Calculated properties

According to hybrid DFT (HSE06), monoclinic Ca2LaLuCu2Se6 [Pm, No. 6] has a calculated band gap of 1.42 eV. According to PET-OMAD-S+D3(BJ) (machine-learned potential), BiSbS4 [P-1] has an energy relative to the Cm order of 3.578 meV/atom.